Calculated properties

Within PET-OMat-S (machine-learned potential), NaMoTl2F6 (Fm-3m, no. 225) (biaxially strained by +2% in the (111) plane) is found to have a lowest zone-centre optic mode frequency (negative when imaginary) of -46.50 cm^-1.

Within HSE06, Nb3Zn2In (P4/mmm, no. 123) is found to have a lowest zone-centre optic mode frequency (negative when imaginary) of 87.08 cm^-1.